Calculated properties

FeCd2Al3Ga3 (space group P-62m); MS-B86bl; density of states within about 0.2 eV of the Fermi level: 0.517 states/eV per atom; spin polarisation near the Fermi level: -30.53 %; largest spin moment on one atom: 1.182 μB
Hg1 Sc4 Zr1 (space group P4/mmm, tetragonal); hybrid DFT (HSE06); density of states within about 0.2 eV of the Fermi level: 1.090 states/eV per atom
Ag1 Pd1 (space group P21/m, monoclinic), on the lattice of AuAg; optB88-vdW; density of states within about 0.2 eV of the Fermi level: 0.484 states/eV per atom; mean Fermi velocity: 5.540 10⁵ m/s
TaPt2S3Se3 (space group Cm); vdW-DF-cx; density of states within about 0.2 eV of the Fermi level: 0.502 states/eV per atom
Al2 Hg2 Y1 (space group I4/mmm, tetragonal); hybrid DFT (HSE06); density of states within about 0.2 eV of the Fermi level: 0.218 states/eV per atom; shear modulus (Hill average): 45.66 GPa; Young's modulus (Hill average): 116.1 GPa; elastic constant C11: 136.4 GPa; elastic constant C12: 59.48 GPa; elastic constant C13: 50.34 GPa
Al6 Nb1 W2 (space group C222, orthorhombic); DFT (LDA); density of states within about 0.2 eV of the Fermi level: 0.775 states/eV per atom
Mg1 Rh1 Sc2 (space group P4/mmm, tetragonal), on the lattice of MgSc2Co; DFT (LDA); density of states within about 0.2 eV of the Fermi level: 0.676 states/eV per atom
Bi2 Se5 Tl2 (space group P-3m1, trigonal); rev-vdW-DF2; density of states within about 0.2 eV of the Fermi level: 0.361 states/eV per atom
Ag1 As1 Hf1 Si1 (space group P4/nmm, tetragonal), on the lattice of HfCuSiAs; hybrid DFT (HSE06); density of states within about 0.2 eV of the Fermi level: 0.139 states/eV per atom
SnSiC2 (space group R3m), on the lattice of GeSiC2; SCAN; density of states within about 0.2 eV of the Fermi level: 0.093 states/eV per atom
Ga2 Ir2 Pb1 (space group P63/mmc, hexagonal); hybrid DFT (HSE06); density of states within about 0.2 eV of the Fermi level: 0.293 states/eV per atom
WInO4 (space group Cmmm), -2% uniaxial strain along [010]; DFT-PBEsol; density of states within about 0.2 eV of the Fermi level: 0.214 states/eV per atom; energy relative to the unstrained cell: 4.334 meV/atom; uniaxial stress, positive in tension: -5.543 GPa
In1 Sn2 Zn2 (space group I4/mmm, tetragonal); DFT (LDA); density of states within about 0.2 eV of the Fermi level: 0.380 states/eV per atom
CrCu2ZnN (space group P4/mmm); hybrid DFT (HSE06); density of states within about 0.2 eV of the Fermi level: 0.210 states/eV per atom; spin polarisation near the Fermi level: -8.09 %; largest spin moment on one atom: 2.723 μB
NiBiNO (space group P4/nmm); N12; density of states within about 0.2 eV of the Fermi level: 0.245 states/eV per atom
Ag3 Al3 Cu1 (space group R3m, rhombohedral); DFT (r2SCAN); density of states within about 0.2 eV of the Fermi level: 0.290 states/eV per atom
Ir1 Mo4 (space group I4/m, tetragonal); DFT (LDA); density of states within about 0.2 eV of the Fermi level: 1.135 states/eV per atom
Ir1 V2 (space group I4/mmm, tetragonal); HSE12s; density of states within about 0.2 eV of the Fermi level: 0.836 states/eV per atom; mean Fermi velocity: 4.247 10⁵ m/s
Ta5 W2 (space group C2/m, monoclinic); hybrid DFT (HSE06); density of states within about 0.2 eV of the Fermi level: 0.702 states/eV per atom; shear modulus (Hill average): 89.86 GPa; Young's modulus (Hill average): 238.7 GPa; Poisson's ratio (Hill average): 0.328; longitudinal speed of sound in a polycrystal: 4.496 km/s; transverse speed of sound in a polycrystal: 2.274 km/s
Dy1 K1 O2 (space group R-3m, rhombohedral); DFT-PBEsol (remark: doubtful: the average over energy may be far from the value at the Fermi level itself, and can even change the other way); density of states within about 0.2 eV of the Fermi level: 1.244 states/eV per atom
AgZrBi2Te4 (space group P2/m), at 2 GPa; DFT (r2SCAN) (remark: doubtful); density of states within about 0.2 eV of the Fermi level: 0.488 states/eV per atom
Ir1 Ni1 Sr1 (space group Imma, orthorhombic), +0.8% uniaxial strain along [100]; DFT (LDA); density of states within about 0.2 eV of the Fermi level: 0.766 states/eV per atom
Gd1 Sb2 Y1 (space group R-3m, rhombohedral); DFT-PBEsol; density of states within about 0.2 eV of the Fermi level: 0.164 states/eV per atom; mean Fermi velocity: 6.003 10⁵ m/s; spin polarisation near the Fermi level: -0.88 %; largest spin moment on one atom: 6.787 μB
As1 Mn1 Na1 (space group P4/nmm, tetragonal), at 4.5 GPa; hybrid DFT (HSE06) (remark: doubtful: it relaxed to a cell whose proportions differ from the given one's by over 8%); density of states within about 0.2 eV of the Fermi level: 0.147 states/eV per atom; spin polarisation near the Fermi level: 0.51 %; shear modulus (Hill average): 25.21 GPa; Young's modulus (Hill average): 65.26 GPa; elastic constant C11: 93.50 GPa; elastic constant C12: 23.94 GPa
C1 Si1 Ti1 W1 (space group R3m, rhombohedral), -1.2% biaxial strain in the (0001) plane; rSCAN; density of states within about 0.2 eV of the Fermi level: 0.742 states/eV per atom; mean Fermi velocity: 3.952 10⁵ m/s
Lu1 Mo1 N2 (space group R-3m, rhombohedral), on the lattice of ScMoN2; r²SCAN+rVV10; density of states within about 0.2 eV of the Fermi level: 0.330 states/eV per atom; mean Fermi velocity: 5.283 10⁵ m/s
Co1 Sc5 (space group C2/m, monoclinic), -0.5% biaxial strain in the (001) plane; GAM; density of states within about 0.2 eV of the Fermi level: 1.347 states/eV per atom
Hf2Ir2Co2InGa (space group P-4m2), +2% biaxial strain in the (001) plane, other dimensions held; DFT-PBEsol; density of states within about 0.2 eV of the Fermi level: 0.617 states/eV per atom; energy relative to the unstrained cell: 16.22 meV/atom; mean in-plane stress, positive in tension: 8.311 GPa
Co4Ni3Ir (space group P2/m); DFT (r2SCAN); density of states within about 0.2 eV of the Fermi level: 0.906 states/eV per atom; spin polarisation near the Fermi level: -63.52 %; largest spin moment on one atom: 2.089 μB
Mo2 Pt1 Rh1 (space group Cmmm, orthorhombic); DFT-PBEsol; density of states within about 0.2 eV of the Fermi level: 0.754 states/eV per atom; mean Fermi velocity: 4.524 10⁵ m/s; shear modulus (Hill average): 168.0 GPa; Young's modulus (Hill average): 424.4 GPa; Poisson's ratio (Hill average): 0.263; longitudinal speed of sound in a polycrystal: 6.125 km/s
Pt1 Si4 Ti2 Zr1 (space group Pm, monoclinic), +0.8% biaxial strain in the (001) plane; optPBE-vdW; density of states within about 0.2 eV of the Fermi level: 0.520 states/eV per atom
Y2TaP3O (space group Immm); DFT-PBEsol; density of states within about 0.2 eV of the Fermi level: 0.138 states/eV per atom; shear modulus (Hill average): 48.46 GPa; Young's modulus (Hill average): 128.0 GPa; Poisson's ratio (Hill average): 0.321; longitudinal speed of sound in a polycrystal: 5.652 km/s; transverse speed of sound in a polycrystal: 2.903 km/s